Formula  Space group  Case  Method  Remark  Result  experimental value
SrTa2O6  I4/mmm  -  r2SCAN  -  net magnetization 0.0 μ_B/atom  -
tetragonal Ag8PbMg16ZnGa6S32  P-42m  -  r²SCANh  -  atomic volume 22 Å³/atom  -
tetragonal Cu4WO5  I4  -  r2SCAN  -  bulk modulus 151 GPa  -
ZnBeSi2N4  Pc  -  r2SCAN  -  calculated band-gap energy 4.9 eV  -
rhombohedral Li2Ca2MgSn2Te6  R3m  -  r²SCAN+rVV10  -  bulk modulus 35 GPa  -
tetragonal KNaSr4Ti4Ta2N12  P4/nmm  -  r2SCAN  -  heat of formation -1.4 eV/atom  -
RbKNb2O6  P4/mmm  -  r2SCAN  -  net magnetization 0.0 μ_B/atom  -
hexagonal Re7MnB16  P-6m2  -  r2SCAN  -  heat of formation -0.4 eV/atom  -
tetragonal BaLaPd2  P4/mmm  -  r2SCAN  -  heat of formation -0.7 eV/atom  -
hexagonal Tl2Te (thallous telluride)  P63/mmc  -  r²SCAN+rVV10  -  bulk modulus 22 GPa  -
Th5Si4  P6/mmm  (21-30) surface  r2SCAN  -  surface energy σ 1.5 J/m²  -
cubic Hg2Pt2O7  Fd-3m  -  SCAN  the magnetic order is undecided  net magnetization 0.0 μ_B/atom  -
triclinic Sc4Zr3O12 (scandium zirconate)  P-1  -  r2SCAN  -  crystallographic density D_x 4.81 g/cm³; decomposition energy (negative if stable) 20 meV per atom; cohesive energy 7.32 eV/atom  -
alpha-quicksilver  R-3m  (02-21) facet  r²SCAN+rVV10  -  surface energy σ 0.5 J/m²  -
triclinic Ba12Zn11PdZr2S28  P1  -  HSEsol  -  calculated band-gap energy 2.0 eV  -
Pt3Bi4  P-3m1  -  r²SCAN+D4  -  bulk modulus 78 GPa  -
SrTh2N3F  R-3m  -  r²SCAN+rVV10  -  crystallographic density D_x 8.56 g/cm³; decomposition energy (negative if stable) 24 meV per atom; cohesive energy 6.57 eV/atom  -
orthorhombic Sc2ZrGa  Cmcm  -  r2SCAN  -  net magnetization 0.5 μ_B/atom  -
Li4SiO4  Cmcm  O vacancy  the study of a defect (r²SCAN, against HSE06's band edges)  -  E_f(V_O) at E_F = E_VBM + E_g/2 in the O-poor limit 1.28 eV  -
orthorhombic ScAl3N4  Amm2  -  HSE06  -  calculated lowest direct bandgap 4.37 eV  -
triclinic MoAs2S  P-1  -  HSE06+D3  -  calculated band-gap energy 0.0 eV  -
tetragonal BaSnTeIF  P4/nmm  -  optB86b-vdW  -  calculated lowest direct bandgap 0.63 eV  -
orthorhombic W3IrB3  Cmcm  (130) facet  r2SCAN  -  electron work function 4.9 eV  -
tetragonal Mo4CrAs4  I4/m  -  PBEsol  -  shear modulus μ 79 GPa; Young's modulus of elasticity 203 GPa  -
cubic Ce15BiO32  Im-3m  -  HSE06  -  calculated band-gap energy 0.6 eV  -
orthorhombic K3GaAs2  Ibam  (010) facet  r²SCAN+rVV10  -  ionization potential (semilocal DFT) 2.31 eV; semi-local DFT electron affinity (EA) 1.20 eV  -
La3Nb2N6  I4/mmm  no spin  r2SCAN  -  shear modulus μ 82.7 GPa; Young's modulus of elasticity 213 GPa  -
tetragonal Cs2Sn2Te5  I-42m  -  HSE06+D3  -  calculated lowest direct bandgap 1.52 eV; crystallographic density D_x 4.64 g/cm³; decomposition energy (negative if stable) 121 meV per atom  -
monoclinic Na6TiO4(O2)2  P21/m  -  r2SCAN  the magnetic order is undecided  net magnetization 0.1 μ_B/atom  -
orthorhombic InAl2AsP2  Cmc21  -  r²SCAN+rVV10  -  bulk modulus 80 GPa  -
cubic Li2ZnF4  Fd-3m  -  r²SCAN+U, scaled to measurement  -  Mn²⁺ luminescence energy from r2SCAN+U 2.56 eV  -
rhombohedral NaNbO3 (sodium metaniobate)  R3c  -  r2SCAN  -  heat of formation -2.8 eV/atom  NaNbO3 (Pbcm): formation enthalpy = -1315.9 kJ/mol (298 K)